Computed values

Compound  System  Theory  Remark  Result
the aqueous equilibrium [Cu(C10H13N2O8)]⁻ ⇌ [Cu(C10H12N2O8)]²⁻ + H⁺  ligand, in any protonation state: ethylenediaminetetraacetate  LC-ωPBE-D3(BJ)/SMD//B3LYP-D4 with no outer waters and a literature proton hydration energy  the same calculation in ωB97M-V/SMD missed its lab check; the method's mean absolute error on like measurements is 4.1 log units  acidity constant pK_a at 25 °C 6.2
acid dissociation [Au(NO<sub>3</sub>)(H<sub>2</sub>O)] ⇌ [Au(NO<sub>3</sub>)(OH)]⁻ + H⁺ in water  ligand, in any protonation state: nitrate  r²SCAN-D4/SMD//B3LYP-D4 with no outer waters and a literature proton hydration energy  the same calculation in ωB97M-V/SMD missed its lab check; the method's mean absolute error on like measurements is 4.0 log units  acidity constant pK_a at 25 °C 2.3
the aqueous equilibrium [Co(C2HO4)(H2O)5]²⁺ ⇌ [Co(C2O4)(H2O)4]⁺ + H2O + H⁺  ligand, in any protonation state: oxalate  ωB97M-V/SMD//B3LYP-D4 with no outer waters and a literature proton hydration energy  this method missed its lab check; the method's mean absolute error on like measurements is 4.1 log units  acidity constant pK_a at 25 °C -13.4; standard Gibbs energy of reaction (Δ<sub>r</sub>G°) at 25 °C -76.2 kJ/mol
H⁺ dissociation from aqueous [Sn(C<sub>2</sub>H<sub>6</sub>O<sub>7</sub>P<sub>2</sub>)(OH)(H<sub>2</sub>O)]⁻ to form [Sn(C<sub>2</sub>H<sub>4</sub>O<sub>7</sub>P<sub>2</sub>)(H<sub>2</sub>O)<sub>2</sub>]²⁻  ligand, in any protonation state: 1-hydroxyethane-1,1-diphosphonate  ωB97M-V/SMD//B3LYP-D4 with no outer waters and a literature proton hydration energy  this method missed its lab check; the method's mean absolute error on like measurements is 4.1 log units  acidity constant pK_a at 25 °C 7.0; standard Gibbs energy of reaction (Δ<sub>r</sub>G°) at 25 °C 40.0 kJ/mol
H<sub>2</sub>O uptake by the [Ce(C<sub>2</sub>O<sub>4</sub>)<sub>2</sub>(H<sub>2</sub>O)<sub>4</sub>]⁻ anion in aqueous solution yielding the [Ce(C<sub>2</sub>O<sub>4</sub>)<sub>2</sub>(OH)(H<sub>2</sub>O)<sub>4</sub>]²⁻ dianion and H⁺  ligand, in any protonation state: oxalate  ωB97M-V/SMD//B3LYP-D4 with 12 explicit outer waters  this method missed its lab check; the method's mean absolute error on like measurements is 1.6 log units  acidity constant pK_a at 25 °C 12.1; standard Gibbs energy of reaction (Δ<sub>r</sub>G°) at 25 °C 68.9 kJ/mol
formation of [B(C<sub>4</sub>H<sub>4</sub>O<sub>6</sub>)(OH)<sub>2</sub>]⁻ from [B(C<sub>4</sub>H<sub>4</sub>O<sub>6</sub>)(OH)] and H<sub>2</sub>O in aqueous solution with release of H⁺  ligand, in any protonation state: L-tartrate  ωB97M-V/SMD//B3LYP-D4 with 12 explicit outer waters  this method missed its lab check; the method's mean absolute error on like measurements is 1.6 log units  acidity constant pK_a at 25 °C -2.0; standard Gibbs energy of reaction (Δ<sub>r</sub>G°) at 25 °C -11.4 kJ/mol
the aqueous equilibrium [Sc(C6H5O7)(H2O)4] ⇌ [Sc(C6H5O7)(OH)(H2O)3]⁻ + H⁺  ligand, in any protonation state: citrate  ωB97M-V/SMD//B3LYP-D4 with 12 explicit outer waters  this method missed its lab check; the method's mean absolute error on like measurements is 1.6 log units  acidity constant pK_a at 25 °C 7.0; standard Gibbs energy of reaction (Δ<sub>r</sub>G°) at 25 °C 39.7 kJ/mol
acid–base equilibrium [TiCl(H<sub>2</sub>O)<sub>5</sub>]²⁺ ⇌ H⁺ + [TiCl(OH)(H<sub>2</sub>O)<sub>4</sub>]⁺ in aqueous medium  -  LC-ωPBE-D3(BJ)/SMD//B3LYP-D4 with no outer waters and a literature proton hydration energy  the same calculation in ωB97M-V/SMD missed its lab check; the method's mean absolute error on like measurements is 4.1 log units  acidity constant pK_a at 25 °C -1.3
H⁺ dissociation from aqueous [Zn(C<sub>10</sub>H<sub>13</sub>N<sub>2</sub>O<sub>8</sub>)]⁻ to form [Zn(C<sub>10</sub>H<sub>12</sub>N<sub>2</sub>O<sub>8</sub>)]²⁻  ligand, in any protonation state: ethylenediaminetetraacetate  r²SCAN-D4/SMD//B3LYP-D4 with 12 explicit outer waters  the same calculation in ωB97M-V/SMD missed its lab check; the method's mean absolute error on like measurements is 2.6 log units  acidity constant pK_a at 25 °C 4.8
the aqueous equilibrium [Au(CH2N5)(H2O)] ⇌ [Au(CH2N5)(OH)]⁻ + H⁺  ligand, in any protonation state: 5-aminotetrazolate  r²SCAN-D4/SMD//B3LYP-D4 with 12 explicit outer waters  the same calculation in ωB97M-V/SMD missed its lab check; the method's mean absolute error on like measurements is 2.6 log units  acidity constant pK_a at 25 °C 4.7
equilibrium between [Au(C<sub>2</sub>H<sub>8</sub>NO)(OH)(H<sub>2</sub>O)<sub>2</sub>]³⁺ and [Au(C<sub>2</sub>H<sub>6</sub>NO)(H<sub>2</sub>O)<sub>2</sub>]²⁺ + H<sub>2</sub>O + H⁺ in water  ligand, in any protonation state: ethanolamine  LC-ωPBE-D3(BJ)/SMD//B3LYP-D4 with no outer waters and a literature proton hydration energy  the same calculation in ωB97M-V/SMD missed its lab check; the method's mean absolute error on like measurements is 4.1 log units; a structure keeps a stray imaginary mode  acidity constant pK_a at 25 °C -11.9
reaction [Cd(C<sub>2</sub>H<sub>3</sub>O<sub>2</sub>)(H<sub>2</sub>O)<sub>6</sub>]⁺ ⇌ [Cd(C<sub>2</sub>H<sub>3</sub>O<sub>2</sub>)(OH)(H<sub>2</sub>O)<sub>3</sub>] + 2 H<sub>2</sub>O + H⁺ in aqueous solution  ligand, in any protonation state: acetate  PBE0-D3(BJ)/SMD//B3LYP-D4 with no outer waters and a literature proton hydration energy  the same calculation in ωB97M-V/SMD missed its lab check; the method's mean absolute error on like measurements is 4.1 log units  acidity constant pK_a at 25 °C 8.0
the aqueous equilibrium [WO2(C2H4O2)2(OH)2] ⇌ [WO2(C2H3O2)2(OH)(H2O)]⁻ + H⁺  ligand, in any protonation state: acetate  r²SCAN-D4/SMD//B3LYP-D4 with 12 explicit outer waters  the same calculation in ωB97M-V/SMD missed its lab check; the method's mean absolute error on like measurements is 2.6 log units  acidity constant pK_a at 25 °C -1.2
acid dissociation [Mn(C<sub>4</sub>H<sub>4</sub>O<sub>6</sub>)(H<sub>2</sub>O)<sub>3</sub>] ⇌ [Mn(C<sub>4</sub>H<sub>3</sub>O<sub>6</sub>)(H<sub>2</sub>O)<sub>3</sub>]⁻ + H⁺ in water  ligand, in any protonation state: L-tartrate  PBE0-D3(BJ)/SMD//B3LYP-D4 with no outer waters and a literature proton hydration energy  the same calculation in ωB97M-V/SMD missed its lab check; the method's mean absolute error on like measurements is 4.1 log units  acidity constant pK_a at 25 °C 13.8
the aqueous equilibrium [Au(C6H5N3)(H2O)]⁺ ⇌ [Au(C6H4N3)(H2O)] + H⁺  ligand, in any protonation state: benzotriazole  ωB97M-V/SMD//B3LYP-D4 with no outer waters and a literature proton hydration energy  this method missed its lab check; the method's mean absolute error on like measurements is 4.1 log units  acidity constant pK_a at 25 °C 1.9; standard Gibbs energy of reaction (Δ<sub>r</sub>G°) at 25 °C 11.1 kJ/mol
acid–base equilibrium [Co(C<sub>3</sub>H<sub>4</sub>N<sub>2</sub>)<sub>2</sub>(H<sub>2</sub>O)<sub>4</sub>]²⁺ ⇌ H⁺ + [Co(C<sub>3</sub>H<sub>4</sub>N<sub>2</sub>)<sub>2</sub>(OH)(H<sub>2</sub>O)<sub>3</sub>]⁺ in aqueous medium  ligand, in any protonation state: pyrazole  ωB97M-V/SMD//B3LYP-D4 with 12 explicit outer waters  this method missed its lab check; the method's mean absolute error on like measurements is 1.6 log units  acidity constant pK_a at 25 °C 10.5; standard Gibbs energy of reaction (Δ<sub>r</sub>G°) at 25 °C 59.9 kJ/mol